Computed values

r²SCAN predicts that the (0001) surface of Ti2Nb3Mo4 (P-3m1) has a work function φ of 3.77 eV. r²SCAN gives the (311̄) surface plane of Ho₂C₂Se (C2/c) a surface energy of 0.74 J/m^2. the study of doping limits (r2SCAN+rVV10, against HSE06's band edges) gives Ge₃As₂Se₆ (R3̄m) a p-type pinning level E_pin − E_VBM of -0.07 eV. r2SCAN+U gives GaTiF₆ (gallium titanium fluoride) (P1̄) a density ρ of 3.84 g/cc and a decomposition energy (negative if stable) of 0 meV atom⁻¹.